{"formula": "SiBAsO6", "sg": "P212121", "xc": "r²SCAN+rVV10", "electron density-of-states effective mass [m0]": 0.71, "hole density-of-states effective mass [m0]": 11.18, "closest approach in energy of the next band to the lowest conduction band in the vicinity of the CBM [eV]": 0.32, "electron effective mass in the lightest direction [m0]": 0.69, "heaviest principal electron mass [m0]": 0.78, "magnitude of the exchange splitting of the conduction band edge [eV]": 0.00}
{"formula": "MgBeTe2", "sg": "Pna21", "xc": "r²SCAN+rVV10, without spin-orbit coupling, at 300 K", "electron density-of-states effective mass [m0]": 0.77, "hole density-of-states effective mass [m0]": 0.90}
{"formula": "BaSr2As2S6", "sg": "Cc", "xc": "r2SCAN meta-GGA", "electron density-of-states effective mass [m0]": 6.07, "hole density-of-states effective mass [m0]": 4.07, "closest approach in energy of the next band to the lowest conduction band in the vicinity of the CBM [eV]": 0.01, "electron effective mass in the lightest direction [m0]": 1.96, "heaviest principal electron mass [m0]": 2.83, "magnitude of the exchange splitting of the conduction band edge [eV]": 0.00}
{"formula": "SiC", "sg": "Cmc21", "xc": "a calculation of effective masses (r²SCAN on HSE06's structure, without spin-orbit coupling)", "electron density-of-states effective mass [m0]": 0.73, "hole density-of-states effective mass [m0]": 2.22, "avg. m_h* [m0]": 1.23, "closest approach in energy of the next band to the lowest conduction band in the vicinity of the CBM [eV]": 0.00, "electron effective mass in the lightest direction [m0]": 0.41, "heaviest principal electron mass [m0]": 1.55, "observed": "SiC (α, P63mc): electron mass = 0.6 m_e (averaged effective mass); SiC (α, hexagonal, P63mc): hole mass = 1 m_e"}
{"formula": "ZnSiTeO6", "sg": "P42nm", "xc": "r2SCAN meta-GGA", "electron density-of-states effective mass [m0]": 0.34, "hole density-of-states effective mass [m0]": 2.30, "closest approach in energy of the next band to the lowest conduction band in the vicinity of the CBM [eV]": 1.26, "electron effective mass in the lightest direction [m0]": 0.33, "heaviest principal electron mass [m0]": 0.37, "magnitude of the exchange splitting of the conduction band edge [eV]": 0.00}
{"formula": "MgBe7Si8N16", "sg": "P1", "xc": "a calculation of effective masses (r²SCAN on HSE06's structure, without spin-orbit coupling)", "electron density-of-states effective mass [m0]": 0.85, "hole density-of-states effective mass [m0]": 4.36, "avg. m_h* [m0]": 2.45, "closest approach in energy of the next band to the lowest conduction band in the vicinity of the CBM [eV]": 0.17, "electron effective mass in the lightest direction [m0]": 0.39, "heaviest principal electron mass [m0]": 0.69}
{"formula": "red lead (Pb3O4)", "xc": "a calculation of effective masses (r²SCAN on HSE06's structure, without spin-orbit coupling)", "electron density-of-states effective mass [m0]": 0.40, "hole density-of-states effective mass [m0]": 3.36, "avg. m_h* [m0]": 1.80, "closest approach in energy of the next band to the lowest conduction band in the vicinity of the CBM [eV]": 0.97, "electron effective mass in the lightest direction [m0]": 0.40, "heaviest principal electron mass [m0]": 0.44}
{"formula": "LiCuAl2S4", "sg": "P21", "xc": "r2SCAN meta-GGA", "electron density-of-states effective mass [m0]": 0.37, "hole density-of-states effective mass [m0]": 2.43, "closest approach in energy of the next band to the lowest conduction band in the vicinity of the CBM [eV]": 0.13, "electron effective mass in the lightest direction [m0]": 0.33, "heaviest principal electron mass [m0]": 0.43, "magnitude of the exchange splitting of the conduction band edge [eV]": 0.00}
{"formula": "ScAsO4", "sg": "P21/c", "xc": "r²SCAN+rVV10", "electron density-of-states effective mass [m0]": 0.56, "hole density-of-states effective mass [m0]": 2.27, "closest approach in energy of the next band to the lowest conduction band in the vicinity of the CBM [eV]": 0.95, "electron effective mass in the lightest direction [m0]": 0.48, "heaviest principal electron mass [m0]": 0.72, "magnitude of the exchange splitting of the conduction band edge [eV]": 0.00}
{"formula": "ZnSiN2", "sg": "P3m1", "xc": "a calculation of effective masses (r²SCAN on HSE06's structure, without spin-orbit coupling)", "electron density-of-states effective mass [m0]": 0.27, "hole density-of-states effective mass [m0]": 4.14, "avg. m_h* [m0]": 1.40, "closest approach in energy of the next band to the lowest conduction band in the vicinity of the CBM [eV]": 3.21, "electron effective mass in the lightest direction [m0]": 0.27, "heaviest principal electron mass [m0]": 0.30}
{"formula": "ScSbO4", "sg": "P-421m", "xc": "r²SCAN+rVV10", "electron density-of-states effective mass [m0]": 0.44, "hole density-of-states effective mass [m0]": 1.76, "closest approach in energy of the next band to the lowest conduction band in the vicinity of the CBM [eV]": 1.23, "electron effective mass in the lightest direction [m0]": 0.45, "heaviest principal electron mass [m0]": 0.48, "magnitude of the exchange splitting of the conduction band edge [eV]": 0.00}
{"formula": "Cu3GaAl10O18", "sg": "P1", "xc": "r2SCAN meta-GGA", "electron density-of-states effective mass [m0]": 0.59, "hole density-of-states effective mass [m0]": 12.94, "closest approach in energy of the next band to the lowest conduction band in the vicinity of the CBM [eV]": 0.72, "electron effective mass in the lightest direction [m0]": 0.47, "heaviest principal electron mass [m0]": 0.71, "magnitude of the exchange splitting of the conduction band edge [eV]": 0.00}
{"formula": "LiGaS2", "sg": "P3m1", "xc": "r2SCAN meta-GGA", "electron density-of-states effective mass [m0]": 0.24, "hole density-of-states effective mass [m0]": 5.18, "closest approach in energy of the next band to the lowest conduction band in the vicinity of the CBM [eV]": 3.86, "electron effective mass in the lightest direction [m0]": 0.20, "heaviest principal electron mass [m0]": 0.37, "magnitude of the exchange splitting of the conduction band edge [eV]": 0.00}
{"formula": "TlGa2(BO3)3", "sg": "C2/c", "xc": "r²SCAN+rVV10", "electron density-of-states effective mass [m0]": 0.61, "hole density-of-states effective mass [m0]": 12.48, "closest approach in energy of the next band to the lowest conduction band in the vicinity of the CBM [eV]": 0.67, "electron effective mass in the lightest direction [m0]": 0.50, "heaviest principal electron mass [m0]": 0.98, "magnitude of the exchange splitting of the conduction band edge [eV]": 0.00}
{"formula": "Rh15Ir(BO3)16", "sg": "R-3", "xc": "r²SCAN, without spin-orbit coupling, at 300 K", "electron density-of-states effective mass [m0]": 2.57, "hole density-of-states effective mass [m0]": 16.99}
{"formula": "GeAs2O7", "sg": "C2", "xc": "r²SCAN+rVV10", "electron density-of-states effective mass [m0]": 0.38, "hole density-of-states effective mass [m0]": 4.67, "closest approach in energy of the next band to the lowest conduction band in the vicinity of the CBM [eV]": 3.63, "electron effective mass in the lightest direction [m0]": 0.37, "heaviest principal electron mass [m0]": 0.40, "magnitude of the exchange splitting of the conduction band edge [eV]": 0.00}